DFT results

HISS predicts that a substitutional niobium impurity at the titanium site in TiCaSb2 (R-3m, no. 166) (1/7 substitution) has an electronic DOS in a window of about ±0.4 eV centered on the Fermi energy of 0.268 states/eV per atom.
LAK gives BiAu5Mg (P4/mmm, no. 123) an electronic DOS in a window of about ±0.4 eV centered on the Fermi energy of 0.347 states/eV per atom.